TiSn2V3(PO4)6 [P1]
functional: r²SCAN+U
volumetric mass density: 3.54 g/cm^3

C5H12CuIN2S [P-1]
functional: r²SCAN+rVV10
elastic constant C45: 0.7 GPa
elastic constant C46: 0.6 GPa
elastic constant C56: -1.3 GPa

C5H5N6NaO [P21/c]
functional: r²SCAN+rVV10
elastic constant C46: 0.1 GPa

Ga2Ba3Se6 [C2/c, No. 15]
functional: r²SCAN+rVV10 shifted to the HSE06 gap
index of refraction at 589 nm for light polarized perpendicular to the ab-plane: 2.45
refractive index n along [010] at λ = 589 nm: 2.50
refractive index along the a axis at 589 nm: 2.53